DFT results

Q: What does N12 give for strontium zirconium selenide(010) (Pnma) (5.9 Å thick)?
A: The electron affinity is 4.09 eV.

Task: estimate the PET-MAD-S 1.6+D3(BJ) (machine-learned potential) result for AlIn5Ga2Te4Se4 (Pm).
Answer: incompressibility 28 GPa

Q: What does DFT-HSE06 give for CsRb2Mg12As9 (Cmmm)?
A: The calculated E_gap is 1.78 eV.

Task: estimate the DFT-r2SCAN result for LaW8C9 (R3m) (short dopant–dopant distance).
Answer: a-axis lattice constant 8.986 Å, unit-cell edge length c 17.21 Å and shortest La···La pair distance d_min 2.787 Å